Calculated properties

Q: What does B2GP-PLYP-D3(BJ)//ωB97X-D3(BJ) give for gaseous MoMe2 (name: dimethylmolybdenum) (remark: not checked against measurements; a ground state's spin is unsure)?
A: The adiabatic electron affinity is 0.48 eV and the anion VDE is 1.98 eV.

Q: What does r²SCAN give for the chlorine-on-oxygen substitutional defect in InGaZnO4 (amorphous, low density, 5.24 g/cm³) (O site, d(O–Ga) = 1.82, 1.89 Å and d(O–Zn) = 2.03 Å in the pristine structure, EF = E_CBM, chemical potentials from ½Cl2 and ½O2) (remark: a learned potential made the glass; not checked against measurements; one site in one model)?
A: The formation energy at charge +1 is 0.95 eV and the formation energy at charge -1 is 2.01 eV.